1. MgO (space group Fm-3m), P on O's site, charge 0, spin 1/2, about D3d symmetry: r²SCAN on HSE06 geometries net unpaired spin on all magnesium atoms combined 0.15 electrons, net unpaired spin on all oxygen atoms combined 0.27 electrons, net unpaired spin on all phosphorus atoms combined 0.58 electrons